Calculated properties

Calculations on a 2D form of GeBi₂Se₂Te₂ with rev-vdW-DF2 yield a formation energy of -0.19 eV per atom.
Calculations on NbCr2CN2 [P3m1] with SevenNet-0 (machine-learned potential) yield a formation energy of -0.33 eV per atom.
Calculations on HfNb3O8 [Cmmm] with GGA-PBEsol yield a formation energy of -2.84 eV per atom.
Calculations on AgO₂ [Cmcm, #63] with MACE-MPA-0 (machine-learned potential) (remark: doubtful: it includes the strain energy of another functional's geometry) yield a formation energy of 0.24 eV per atom.